Computed values

triclinic Zn3Mn2Ta4O16 (space group P1, #1) was studied in r2SCAN+U, where its electron occupation of the 3d subshell per zinc atom equals 9.9, its occupied Zn 3d band center relative to the valence band maximum equals -4.68 eV, its electron occupation of the 3d subshell per manganese atom equals 4.9, its occupied Mn 3d band center relative to the valence band maximum equals -3.41 eV, its electron occupation of the 5d subshell per tantalum atom equals 2.3 and its occupied Ta 5d band center relative to the valence band maximum equals -4.18 eV. Hf2VAl3 (space group P63/mmc) was studied in r2SCAN, where its magnitude of ms(Hf) with SOC equals 0.18 μ_B, its magnitude of ms(V) with SOC equals 2.04 μ_B and its total spin moment (SOC included) equals 2.05 μB per formula unit. orthorhombic Ba4InSbO8 (space group Cmmm, #65) was studied in r2SCAN, where its mean Ba Bader volume equals 23.9 Å3, its mean In Bader volume equals 11.2 Å3, its mean Sb Bader volume equals 8.8 Å3 and its mean O Bader volume equals 14.6 Å3. Mg3ScS4 (space group Cmmm) was studied in r2SCAN, where its bulk modulus K equals 76 GPa. GaZr5S8 (space group C2/m) was studied in r2SCAN, where its real dielectric function ε1(633 nm) equals 2.6 and its Im(ε) at 633 nm equals 4.0. Within r2SCAN, cubic KAg4Hg3F12 (space group Im-3, #204) is found to have a calculated band-gap energy of 0.00 eV. Within HSE06, rhombohedral BiInO3 (bismuth indate) (space group R-3, #148) is found to have a calculated smallest valence-to-conduction band separation at the same k-point of 2.85 eV, a calculated band gap with SOC of 2.68 eV and a calculated SOC-corrected minimum direct gap of 2.68 eV. Within r2SCAN, monoclinic Na2LaPuS4 (space group P2/m, #10) is found to have an energy above the ground-state hull of 3 meV/atom, a cohesive energy of the solid of 4.67 eV atom⁻¹, a mass density of 4.67 g/cm3 and a DFT+SOC formation energy of -2.021 eV atom⁻¹.